With EV93, we obtain for C7H8S [P21, monoclinic] an average electron effective mass of 1.78 m0. With GGA-PBEsol, we obtain for BaSrMgLaTe4 [P2/m, monoclinic] a heat of formation of -1.43 eV/atom. With vdW-DF2, we obtain for Cd2SeTe [P3m1, trigonal] an atomic volume of 35.9 Å^3/atom. Calculations on Sc2NiSi4 [Ibam] with SevenNet-l3i5 (machine-learned potential) yield a heat of formation of -0.47 eV/atom. Calculations on trirutile-type Li2TiF6 with TASK yield a calculated smallest direct gap of 5.733 eV. Calculations on intermetallic Co2Al3 [P-3m1, trigonal] (-2% (11-20) biaxial strain) with MACE-MPA-0 (machine-learned potential) yield an atomic volume of 13.3 Å^3/atom. Calculations on intermetallic Ta4Mo3 [I4/mmm, tetragonal] (+1% [100] uniaxial strain) with revTPSS yield an atomic volume of 16.7 Å^3/atom. With DFT-LDA, we obtain for the scandium iron carbide ScFeC2 [Amm2, orthorhombic] (+0.8% (001) biaxial strain) an atomic volume of 10.0 Å^3/atom. With r2SCAN+D3(BJ), we obtain for C4H5IN2O [P-1, triclinic] a harmonic mean of the directional hole effective masses of 3.130 m0. With PET-OMat-S (machine-learned potential), we obtain for PbGe2SeTe2 [Immm] (remark: without LO-TO splitting) a maximum zone-center phonon frequency (no LO-TO splitting) of 120 cm^-1. With r2SCAN0, we obtain for Zn2OCl2 [Fddd] a calculated smallest direct gap of 5.079 eV. With DSH, we obtain for the sodium chloride NaCl3 [R-3m, rhombohedral] (+1% [1-100] uniaxial strain) a calculated smallest direct gap of 5.540 eV. Calculations on CO2 [Cmce, orthorhombic] (under 4 GPa) with LMBJ yield a calculated band gap Eg of 9.04 eV. Calculations on CaGa2Sb [P4/mmm] with DFT-LDA (remark: doubtful) yield a ⟨vF⟩ of 6.883 10⁵ m/s. With PET-MAD-S 1.6 (machine-learned potential), we obtain for W3MoSi2 [Fmm2] a Hill shear modulus of 129.6 GPa, a polycrystalline Young's modulus (Hill) of 330.1 GPa, a Hill-averaged Poisson ratio of 0.274, a longitudinal sound velocity vl (polycrystalline) of 5.539 km/s, a vt (polycrystal) of 3.092 km/s and a θD from elastic constants of 421.6 K. With GGA-PBEsol, we obtain for intermetallic Ti4FeCo3 [P4/mmm, tetragonal] a DOS within ~0.4 eV of EF of 1.030 states/eV per atom, a spin polarization near the Fermi level of 11.89 % and a largest on-site spin moment of 0.738 μ_B.